Calculated properties

Sr4Ca3Zn2 in C2/m; WC (remark: doubtful: it includes the strain energy of another functional's geometry); E_form 0.01 eV per atom
Sc3ZrCo8 in R3m, Cd substituting for Sc (next to 12 Co, 1 Sc and 3 Zr), 1 in 9; r2SCAN+rVV10; N(E) within ~0.4 eV of EF 0.861 states/eV per atom; degree of spin polarisation around EF -44.12 %; total magnetization of the cell 27.18 μ_B; largest local spin magnetic moment μ_spin 1.609 μ_B
ordered Mg₀.₅Hg₀.₂₅Zn₀.₂₅Te in P3m1, (112̄0) facet, 4.5 Å film; SG4; ionization potential (IP) 5.59 eV
Au1 Ba1 Mg2 Pt1 in I4mm, (100) facet, 8.7 Å film; r2SCAN+D3(BJ); N(E) within ~0.2 eV of EF 0.402 states/eV per atom
Ti4N3 in I4/mmm, neutral N vacancy (site 1 of 2), 35-atom cell; HSE12; N(E) within ~0.4 eV of EF 0.385 states/eV per atom
Hf1 Si3 Ta4 in I4/mcm, (101) facet, 9.0 Å film; DFT-r2SCAN; N(E) within ~0.2 eV of EF 0.522 states/eV per atom
Cr1 K1 S2 in P3̄m1, (112̄0) facet, 5.4 Å film; DFT-HSE06; ionization potential (IP) 4.08 eV
LiNbO2 in P63/mmc, Mn substituting for Li, 1 in 8; WC; calculated widest gap in the density of states around EF 1.454 eV; calculated energy gap between occupied and unoccupied states 0.000 eV
Be1 Br4 Cu2 in I4̄2m, (100) facet, 11.2 Å film; DFT-HSE06; surface energy per unit area 0.09 J m-2
Cr1 Fe1 Si1 in F4̄3m, (110) facet, 16.8 Å film; DFT-r2SCAN; mean nearest-neighbor separation 2.266 angstrom; film thickness measured between the outermost atomic centers 14.93 angstrom; min. internuclear distance 2.188 angstrom
In1 Ni6 Sb1 in P6̄m2, neutral antisite indium on the nickel sublattice (site 1 of 2), 24-atom cell, from the pure elements; DFT-PBEsol; formation energy 1.23 eV
Pd1 Pt5 W2 in C222; EAM (force field); volume per atom 15.9 Å³/atom
C1 Ga1 Mn1 Ti1 in P6₃mc; MACE-MPA-0 (machine-learned potential); Hill-averaged shear modulus GH 82.62 GPa; E_VRH 200.7 GPa; elastic stiffness constant C11 251.4 GPa; elastic stiffness constant C12 71.47 GPa; elastic stiffness constant C13 62.13 GPa; elastic stiffness constant C33 177.7 GPa
Mg1 Pd8 in I4/mmm, (100) facet, 12.4 Å film; DFT-PBEsol; work function 4.80 eV
Y6RhTe2 in P31m, neutral Y-on-Te antisite, 27-atom cell; DFT-HSE06; N(E) within ~0.4 eV of EF 0.734 states/eV per atom
CuPtBiS3 in P212121, Se substituting for S (next to 1 Cu and 2 Pt), 1 in 24; DFT-HSE06 (remark: doubtful: the cell isn't fully relaxed); energy of substitution 0.23 eV
Al12 Ti1 in Im3̄, (001) facet, 3.8 Å film; DFT-HSE06 (remark: doubtful: it includes the strain energy of another functional's geometry); surface energy per unit area 1.16 J m-2
SrPdSb in I41md, (100) surface, 11.2 Å film; DFT-PBEsol; surface energy per unit area 0.94 J m-2
Y4RuPt3 in P4/mmm, neutral Pt vacancy (site 2 of 2), 32-atom cell, from the pure elements; vdW-DF2 (remark: doubtful: it includes the strain energy of another functional's geometry); formation energy 2.38 eV
Pd4 Sc5 Si6 in C2/m, neutral oxygen interstitial defect, 30-atom cell, from the pure elements; DFT-PBEsol; formation energy -2.98 eV
K3AuSn4 in Pmmn, neutral He interstitial, 32-atom cell; LC-ωPBE; calculated widest gap in the density of states around EF 3.909 eV; calculated energy gap between occupied and unoccupied states 3.909 eV
Pd1 S2 Se4 V2 in C2/m, two-dimensional crystal, 1 layer; DFT-HSE06; N(E) within ~0.2 eV of EF 0.151 states/eV per atom
GeTeSe in P21/c; PET-MAD-S 1.6+D3(BJ) (machine-learned potential); volume per atom 30.5 Å³/atom
Cl1 Eu2 H3 in P3̄m1; LDA (VWN); largest local spin magnetic moment μ_spin 6.803 μ_B
Al2 Ga1 Sb3 in P2, neutral vacant gallium site, 24-atom cell, from the pure elements; DFT-HSE06 (remark: doubtful: it includes the strain energy of another functional's geometry); formation energy 3.17 eV
Ba2 In1 Zn1 in Fm3̄m, (110) facet, 11.6 Å film; DFT-r2SCAN; surface energy per unit area 0.45 J m-2
K3 Po2 Se2 Ta1 in Fmm2, iodine substituting for polonium, 1 in 8; r2SCAN+D3(BJ); calculated widest gap in the density of states around EF 1.214 eV; calculated energy gap between occupied and unoccupied states 0.500 eV
stannite Cu₂CdGeSe₄; mBJ; median optical transition energy 4.009 eV
Mo9 Ni1 Si6 in C2, neutral vacant molybdenum site (15-fold site), 32-atom cell, from the pure elements; DFT-PBEsol; formation energy 2.14 eV
Pd1 Rh2 in P3̄m1; DFT-HSE06; N(E) within ~0.2 eV of EF 1.077 states/eV per atom; average vF 4.746 10⁵ m/s
Ag1 Cu1 Mg3 Y3 Zn1 in P3; DFT-r2SCAN; N(E) within ~0.4 eV of EF 0.783 states/eV per atom
ordered Zr₃In₀.₅Al₀.₅ in Pm3̄, vanadium substituting for zirconium, 1 in 24; DFT-PBEsol; lattice parameter along the a axis 5.502 angstrom; avg. dopant–NN distance (14 neighbors) 3.155 angstrom; relative variation of the volume per atom -1.335 %